Calculated properties

SnCSi₆ in P4̄2m, #111, -1% isotropic strain within the (001) plane | PBE | length of lattice vector a 5.324 angstrom | cell length c 5.300 angstrom | density ρ 3.308 g/cc | ⟨dNN⟩ 2.167 angstrom | minimum first-shell coordination distance d_min of Si 2.019 angstrom | maximum distance from Si to its first-shell neighbors 2.368 angstrom
MnFePt2 in Pmmm, -0.8% uniaxial strain along [010] | PBE | length of lattice vector a 2.787 angstrom | unit cell dimension b 3.665 angstrom | cell length c 5.563 angstrom | density ρ 14.64 g/cc | ⟨dNN⟩ 2.686 angstrom | minimum first-shell coordination distance d_min of Fe 2.682 angstrom
Ag2CuSn in P21/m, -2.25% biaxial strain in the (010) plane | r²SCAN | length of lattice vector a 4.800 angstrom | unit cell dimension b 4.688 angstrom | cell length c 6.046 angstrom | density ρ 9.717 g/cc | ⟨dNN⟩ 2.736 angstrom | minimum first-shell coordination distance d_min of Sn 2.678 angstrom
RbAsF6 in R-3 | PBE (remark: doubtful) | length of lattice vector a 5.667 angstrom | cell length c 15.55 angstrom | average nearest-neighbor distance at the 6-coordinate Rb site 2.973 angstrom
LiAg2 in P2/m, +1% uniaxial strain along [010] | LDA | length of lattice vector a 4.651 angstrom | unit cell dimension b 2.886 angstrom | cell length c 6.809 angstrom | density ρ 8.217 g/cc | ⟨dNN⟩ 2.658 angstrom | minimum first-shell coordination distance d_min of Li 2.631 angstrom
rock-salt zirconium mononitride in Fm3̄m, #225 | PBE | length of lattice vector a 4.596 angstrom | density ρ 7.197 g/cc | ⟨dNN⟩ 2.298 angstrom [observed: a = 4.57 Å (face-centred cubic, powder, X-ray diffraction), density = 7.32 g/cm³ (cubic, 293 K)]
GeSi₂O₆ in C2, #5 | PBEsol | length of lattice vector a 8.659 angstrom | unit cell dimension b 4.922 angstrom | cell length c 5.506 angstrom | density ρ 3.181 g/cc | ⟨dNN⟩ 1.639 angstrom | conventional unit cell angle β 90.64 degrees
ordered CdS₀.₂₅Se₀.₅Te₀.₂₅ in P3m1, #156, -1.5% isotropic strain within the (0001) plane | r²SCAN | length of lattice vector a 4.305 angstrom | cell length c 14.46 angstrom | density ρ 5.488 g/cc | ⟨dNN⟩ 2.629 angstrom | minimum first-shell coordination distance d_min of Se 2.648 angstrom | maximum distance from Se to its first-shell neighbors 2.660 angstrom